Simulation summary

Formula	Space group	Theory	Remark	ΔH$_{f}$ [eV/atom]
LaScO$_{2}$S	#99	WC	-	-3.17
CrNbWN$_{3}$	#156	TM	not the ground state; doubtful	-0.62
Ni$_{2}$Si$_{3}$	#194	GGA-PBEsol	-	-0.49
ZnCuIr$_{4}$Sn$_{4}$	#12	HSE	-	-0.25
ScHf2N2	Immm	optB86b-vdW	doubtful: it includes the strain energy of another functional's geometry	-1.64
TiVAlN	#187	DFT-LDA	-	-1.21
KIBr$_{2}$	#194	SCAN	-	-1.19
In$_{2}$WO$_{6}$	#162	DFT-LDA	-	-2.12
Mg$_{2}$AuRh	#123	DFT-LDA	-	-0.59
keutschite (AgCu$_{2}$AsS$_{4}$)	-	AM05	doubtful: it includes the strain energy of another functional's geometry	-0.12
Ru$_{2}$Si	#225	r2SCAN+rVV10	-	-0.11
Ag$_{4}$Al	#71	HSE	doubtful: it includes the strain energy of another functional's geometry	-0.03
ordered KAgCdSe$_{0.5}$S$_{1.5}$	#1	optB88-vdW	-	-0.84
Hf2TaReS4Se4	C2/m	HSE06+D3(BJ)	-	-1.10
MgSc$_{2}$O$_{4}$	#64	GGA-PBEsol	-	-3.17
lanthanum diarsenide	#14	r²SCAN	doubtful: it includes the strain energy of another functional's geometry	-1.24
In$_{3}$RhGa$_{2}$	#71	optB86b-vdW	doubtful: it includes the strain energy of another functional's geometry	-0.14
Pb$_{3}$Si$_{5}$Ge$_{8}$	#160	PET-OMAD-S (machine-learned potential)	-	0.19
Sr2YInAg2Se6	Cm	r2SCAN-L	doubtful: it includes the strain energy of another functional's geometry	-1.32
ScPt2Al	P63/mmc	r²SCAN	-	-1.26
Zn3Ru	P63/mmc	SOGGA	-	-0.10
Ti$_{3}$Ru$_{2}$Zn	#123	r²SCAN	-	-0.64
ZrAuLi	I4mm	DFT-LDA	-	-0.32
ordered Al$_{0.6}$Ga$_{0.4}$As	#44	PET-OMAD-S (machine-learned potential)	-	-0.38
SrCaMgPAs	#36	GGA-PBEsol	-	-1.10
SnPb2SiO8	C2/m	GGA-PBEsol	-	-1.50
PbMgCd$_{2}$Zn$_{2}$Se$_{6}$	#8	r2SCAN+SOC	-	-0.81
SnPbGe2Si2	P-1	DFT-LDA	doubtful: it includes the strain energy of another functional's geometry	0.16
Cs$_{3}$AuBr$_{2}$	#139	GGA-PBEsol	-	-1.31
BaSrIrGa	#160	r²SCAN	-	-0.48
SnSTe	#14	r2SCAN+D3(BJ)	-	-0.29
Ca$_{3}$As$_{2}$P	#189	r²SCAN	-	-1.29